DFT results

diffusion of the O interstitial or interstitialcy along the (10-11) twin boundary in WC-type TaN; RPBE (remark: not checked against measurements); energy barrier to migration along [1-210] 3.17 eV; energy barrier to migration along [10-1-2] 3.17 eV; minimum migration barrier over directions, relative to the bulk value -0.60 eV; migration barrier in the easiest direction minus the bulk's, plus the segregation energy -3.51 eV
ligand exchange reaction [HfF3(H2O)5]⁺ + F⁻ → [HfF4(H2O)4] + H2O in water; r2SCAN-D4/SMD//B3LYP-D4 with 12 explicit outer waters (remark: the same calculation in ωB97M-V/SMD missed its lab check; the method's mean absolute error on like measurements is 2.9 log units); log₁₀ K_bind (25 °C) 3.5
BN in F-43m, Be on B's site next to C on N's site, charge -1, spin 1/2, about C3v symmetry, nucleus: N with 4 B at 1.55 to 1.59 Å, 2.45 Å from the atom with the most spin, mean of 3 alike; HSE06; isotropic ¹⁴N hfcc 11.3 MHz; nitrogen-14 anisotropic hyperfine parameter (A∥ − a)/2 2.77 MHz; ¹⁴N NQCC 0.08 MHz; atomic spin population (Voronoi partitioning) 0.045 electrons; s-projected spin magnetization within the atom's PAW sphere 0.004 electrons; p-projected spin magnetization within the atom's PAW sphere 0.033 electrons
Si in Fd-3m, interstitial Co at the perfect screw dislocation, Burgers vector 1/2⟨110⟩, line along ⟨110⟩, core structure: glide set, reconstructed with a double period, one defect per 15.4 Å of line; r2SCAN (remark: this method missed its lab check; for the charge and state that HSE06 prefers; the clean core has a lower form, which was corrected for); Eb to the dislocation (Eb > 0 attractive), EF − E_VBM = 0.21 eV 0.28 eV; Eb to the dislocation (Eb > 0 attractive), EF − E_VBM = 0.57 eV 0.82 eV
O_i point defect near the interface of a-Al2O3 on a-In3GaZn2O8, interface 1, 2.4 Å into a-In3GaZn2O8, bonds to 2 Ga + 1 O (q = +2) and to 2 Ga + 1 Zn (q = -2); HSE06 (remark: one site in one model; the glass itself may hold the carrier; the defect moves or rebonds away from this site; not converged with the cell's size; its depth differs with its charge; this method missed its lab check); Et − Ev (0/-2), a-In3GaZn2O8 1.59 eV; depth of the (0/-2) defect level below the conduction band edge of amorphous In3GaZn2O8 0.68 eV; Et − Ev (0/-2), a-Al2O3 1.43 eV; depth of the (0/-2) defect level below the conduction band edge of amorphous Al2O3 4.01 eV
amorphous In-Zn-O with In:Zn = 2:1, O atom (neighbours Zn at 1.95 Å (which has 5 O), In at 2.10 Å (6 O), In at 2.20 Å (5 O), In at 2.36 Å (6 O); 2.47 Å from the defect) at interstitial H (charge -1; as H on metal; nearest metals Zn at 2.0 Å, In at 2.0 Å, Zn at 2.0 Å, Zn at 2.3 Å and Zn at 3.1 Å); LAK ΔSCF on r2SCAN geometries (remark: not checked against measurements; a learned potential made the glass; it may ionize in a larger cell; usually not the lowest form at this charge; without the cell's charged background, about 0.2 eV higher per unit of positive charge); O 1s BE shift vs. mean O BE of the defect-free film -0.53 eV
cristobalite-like germanium diselenide in #122, Li_Ge; HSE06 (remark: the host's gap may be too narrow); charge-state transition level (3+/+) referenced to the VBM 0.33 eV; charge-state transition level (3+/+) under the CBM 2.12 eV
a Si dangling bond (backed by two C and one N) with Sb in place of the Si near the interface of nitrided SiO2 on 4H-SiC(11-20), 0.7 Å into the 4H-SiC from interface 2; r2SCAN (remark: one site in one model; not checked against measurements); passivation reaction energy (negative if exothermic) exchanging atoms with rhombohedral Sb and Si (Fermi level at mid-gap of 4H-SiC) 0.37 eV